When LiBaAs3P4 (space group P-1) is calculated with r2SCAN, the net magnetic moment is 0.0 μB/atom. When RbIF6 (space group Fm-3m) is calculated with HSE06, the net magnetic moment is 0.0 μB/atom. We ran r2SCAN on U2CrSrN5 (space group Immm) and found that its net magnetic moment is 0.0 μB/atom. We ran r2SCAN on GeMoO4 (space group I41/a) and found that its net magnetic moment is 0.0 μB/atom. We ran PBE on ReNi4Ir3 (space group P-4m2) and found that its net magnetic moment is 0.0 μB/atom. When Ni2Tl7F11 (space group Cmmm) is calculated with r2SCAN+U, the net magnetic moment is 0.0 μB/atom. We ran r2SCAN on GdPdZn (space group P-62m) and found that its net magnetic moment is 0.0 μB/atom. When MgNiO2HF (space group P3m1) is calculated with r2SCAN+U, the net magnetic moment is 0.0 μB/atom. When TiCsF4 (space group P4/nmm) is calculated with r2SCAN, the net magnetic moment is 0.0 μB/atom. When ThLu2S4 (space group Cmmm) is calculated with r2SCAN, the net magnetic moment is 0.0 μB/atom. When CrOF2 (space group P3_112) is calculated with PBE, the net magnetic moment is 0.0 μB/atom. We ran r2SCAN+rVV10 on ordered InTe0.5S0.5 (space group Pmn2_1) and found that its net magnetic moment is 0.0 μB/atom. When zirconium tetraiodide (ZrI4) (space group C2/c) is calculated with r2SCAN+rVV10, the net magnetic moment is 0.0 μB/atom. We ran r2SCAN+rVV10 on PaCsS3 (space group R-3m) and found that its net magnetic moment is 0.0 μB/atom. When Pd2Lu7Te2 (space group Imm2) is calculated with PBE, the net magnetic moment is 0.0 μB/atom. We ran PBE on Al3Cu5Li12 (space group Pmm2) and found that its net magnetic moment is 0.0 μB/atom.